DFT results

With r2SCAN+rVV10, we obtain for Al$_2$AgRbI$_8$ (P$\bar{3}$) a field gradient Vzz (Rb) of 0.06 ×10²¹ V/m², a field gradient's asymmetry (Rb) of 0.00, a quadrupole coupling size (Rb) of 0.193 MHz, a highest NQR line (Rb) of 0.097 MHz, a field gradient Vzz (Ag) of -0.66 ×10²¹ V/m² and a field gradient's asymmetry (Ag) of 0.00.